First-principles data

Formula  Symmetry  System  Method  Remark  Result
grain-boundary diffusion of Bi along the Σ11 (113)[1$\bar{1}$0] symmetric tilt boundary of fcc Cu  -  -  RPBE  the same calculation in r2SCAN missed its lab check  substitutional bismuth energy relative to the most stable bismuth state there 0.02 eV; energy of the Bi_Cu–V_Cu pair relative to the most stable Bi state there 0.00 eV
pseudomorphic Al0.25Ga0.75N on GaN(0001)  -  N atom (bonded to 3 Ga at 1.87 to 1.98 Å and 1 Al at 1.94 Å; 3.3 Å from the defect's centre; 4.2 Å into the Al0.25Ga0.75N from the interface at the N face (000-1) of GaN) at an N vacancy (charge +3; 4.1 Å into the Al0.25Ga0.75N from the interface at the N face (000-1) of GaN) in a stack  PBEsol ΔSCF on HSE06 geometries  atoms' shifts narrowly missed their lab check; one small model of the interface; the alloy is an ordered stand-in  N 1s CLS vs. the same atom with the defect absent 1.19 eV; N 1s binding-energy shift excluding final-state screening, vs. the same atom with no defect 1.33 eV; final-state term of ΔE$_{B}$(N 1s) relative to the same atom in the defect-free model -0.14 eV
In-Zn-O in the amorphous phase (In:Zn at. ratio 1:5)  -  Zn atom (bonded to 4 O and 1 H; to 4 O without the defect; 2.16 Å from the defect) at interstitial H (charge -1; as H on metal; nearest metals Zn at 1.6 Å, Zn at 1.8 Å, Zn at 2.2 Å, Zn at 3.3 Å and Zn at 3.3 Å)  LAK on r²SCAN geometries  such values missed their lab check; a learned potential made the glass; usually not the lowest form at this charge; includes a lasting rearrangement of the glass  ⁶⁷Zn quadrupole coupling C_Q (eQV_zz/h) 23.9 MHz
In-Ga-O in the amorphous phase (In:Ga at. ratio 1:2)  -  108 O atoms, defect-free, quenched sample 5  r²SCAN  such values missed their lab check; a learned potential made the glass  mean abs(C_Q) of O-17 over all sites 4.40 MHz; magnitude of the ¹⁷O quadrupole coupling constant C_Q averaged over the 82 atoms with 3 metal nearest neighbors 4.91 MHz; magnitude of the ¹⁷O quadrupole coupling constant C_Q averaged over the 25 atoms with 4 metal nearest neighbors 2.66 MHz
interstitial hydrogen in amorphous indium silicon oxide (In:Si = 5:1)  -  -  HISS + transition-state theory with r²SCAN prefactors  a learned potential made the glass; the activation energy is too high, to judge by measurements on In-Ga-Zn oxides  standard deviation over samples of the activation energy of the defect's diffusivity at charge +1, 100 to 400 °C 0.16 eV
2H-MoS$_{2}$  P6$_{3}$/mmc, #194  P$_\text{S}$–N$_\text{S}$ complex, 2H polytype, at the measured lattice, charge 0, C3v symmetry, atom: the defect's P, with 1 N and 3 Mo as neighbours  r²SCAN  the structure may be metastable in r2SCAN  largest principal self-force constant with all other atoms frozen 12.5 eV/Å²; on-site force constant along the intermediate principal axis (all other atoms fixed) 12.5 eV/Å²; on-site force constant along the softest direction (all other atoms fixed) 11.6 eV/Å²
α-cristobalite SiO2(101) with 4.9 single silanols per nm²  -  band of the Hf-O stretch of OH bonded to Hf (the 3rd highest in wavenumber of 3 such; 2 modes per cell) at the reacting site after the step O-HfCl(OH)2* + H2O → O-Hf(OH)3* + HCl (earlier: HfCl4 binds at O-H and loses Cl as HCl, then H2O replaces the grafted group's Cl with OH, releasing HCl (twice)), 1.6 nm² cell  rev-vdW-DF2  such values missed their lab check in r2SCAN+rVV10; the product may have lower forms; less sure, as it couples to atoms that were held  intensity-weighted average harmonic wavenumber 537 cm⁻¹
β-Si$_{3}$N$_{4}$(0001) (NH$_{2}$: 6.0 nm⁻², NH: 6.0 nm⁻²)  -  band of the wag of NH2 bonded to Si (one mode per cell) at the reacting site before the step N-Hf(NH2)(NMe2)2* + NH3 → N-Hf(NH2)2(NMe2)* + HNMe2 (earlier: Hf(NMe2)4 binds at N-H and loses NMe2 as HNMe2, then NH3 replaces the grafted group's NMe2 with NH2, releasing HNMe2), 1.5 nm² cell  GGA-PBEsol  such values missed their lab check in r2SCAN+rVV10; less sure, as it couples to atoms that were held  harm. freq. 741 cm⁻¹
Ga-Zn-O in the amorphous phase (Ga:Zn at. ratio 2:1)  -  Zn atom (bonded to 4 O; 3.03 Å from the defect) at an O vacancy (charge +2; the missing O was bonded to 3 Ga and 1 Zn; nearest metals Ga at 2.4 Å, Ga at 2.4 Å, Ga at 2.5 Å, Zn at 2.7 Å and Zn at 3.0 Å)  r²SCAN  such values missed their lab check; a learned potential made the glass; includes a lasting rearrangement of the glass  ⁶⁷Zn quadrupole coupling C_Q (eQV_zz/h) 19.7 MHz; asymmetry parameter η of the electric field gradient tensor 0.33
the reaction SiH2I2* → SiHI2* + H* on Ru/Si-terminated CsCl-type RuSi(110) precovered with 5.1 I per nm²  -  0.97 nm² cell  harmonic transition-state theory on optB88-vdW//rev-vdW-DF2  the same calculation in rev-vdW-DF2 missed its lab check on clean surfaces' barriers; the layer rearranges into a higher form than its reference, and a lower one may exist  log₁₀(k_−1/s⁻¹), reverse step, per site with θ = 1 for each reacting adsorbate, T = 300 °C 7.4
polar Pca2₁ phase of HfO$_{2}$ with 3.12 cat.% Ba and 3.12 cat.% W  -  stress-free, one quasi-random Hf30BaWO64 cell, single domain, axis 1 the long one and 3 along the polarization as counted from fluorite  DFT-LDA  not checked against measurements  elastic stiffness C$_{11}$ 380 GPa; elastic stiffness C$_{22}$ 394 GPa; elastic stiffness C$_{33}$ 361 GPa; elastic stiffness C$_{23}$ 139 GPa; elastic stiffness C$_{13}$ 118 GPa; elastic stiffness C$_{12}$ 158 GPa
gas-phase protolysis Co(acac)2 + CH3CH(CH3)OH → Co(CH3CH(CH3)O)(acac) + Hacac  -  Hacac: acetylacetone (enol), acac: acetylacetonate  ωB97M-V//ωB97X-D3(BJ)  this method missed its lab check on transition metals' reaction enthalpies  ΔH of reaction at 298 K 118.0 kJ mol⁻¹; Gibbs free energy of reaction at 100 °C and 1 bar 106.2 kJ mol⁻¹; Gibbs free energy of reaction at 200 °C and 1 bar 103.5 kJ mol⁻¹; Gibbs free energy of reaction at 300 °C and 1 bar 100.8 kJ mol⁻¹; Gibbs free energy of reaction at 400 °C and 1 bar 98.3 kJ mol⁻¹